DFT results

- CH2CHC* → CHCHC* + H* on Ru(0001): harmonic transition-state theory on optB88-vdW//rev-vdW-DF2 (remark: the same calculation in rev-vdW-DF2 missed its lab check on barriers) log10 of the forward rate constant in s⁻¹ (200 °C) 10.1, log10 of the forward rate constant in s⁻¹ (300 °C) 10.7, log10 of the forward rate constant in s⁻¹ (400 °C) 11.0, log10 of the backward rate constant in s⁻¹ (300 °C, per site at unit coverages) 8.2
- the reaction Ta(HN(CH3)2)(N(CH3)2)N* → Ta(N(CH3)2)N* + HN(CH3)2* on N-terminated ε-TaN(10-11): harmonic transition-state theory on r²SCAN+rVV10//rev-vdW-DF2 (remark: the same calculation in rev-vdW-DF2 missed its lab check on barriers) log10 of the forward rate constant in s⁻¹ (200 °C) 0.8, log10 of the forward rate constant in s⁻¹ (300 °C) 3.2, log10 of the forward rate constant in s⁻¹ (400 °C) 4.9, log10 of the backward rate constant in s⁻¹ (300 °C, per site at unit coverages) 1.3
- the reaction CH3C(CH2)CH2* → tmm* + H* on Ru/Si-terminated CsCl-type RuSi(110), tmm: trimethylenemethane: harmonic transition-state theory on r²SCAN+rVV10//rev-vdW-DF2 (remark: the same calculation in rev-vdW-DF2 missed its lab check on barriers) log10 of the forward rate constant in s⁻¹ (200 °C) 1.4, log10 of the forward rate constant in s⁻¹ (300 °C) 3.3, log10 of the forward rate constant in s⁻¹ (400 °C) 4.7, log10 of the backward rate constant in s⁻¹ (300 °C, per site at unit coverages) 6.8
- the reaction CH3C(O)CHC(CH2)O* → CH3C(O)CHCCH2* + O* on Mo(321): harmonic transition-state theory on RPBE//rev-vdW-DF2 log10 of the forward rate constant in s⁻¹ (200 °C) 9.5, log10 of the forward rate constant in s⁻¹ (300 °C) 10.3, log10 of the forward rate constant in s⁻¹ (400 °C) 10.8, log10 of the backward rate constant in s⁻¹ (300 °C, per site at unit coverages) -0.9